formula; space group; theory; energy of formation [eV/atom]
Ni3GeSi5; Imm2, No. 44; DFT (r2SCAN); -0.29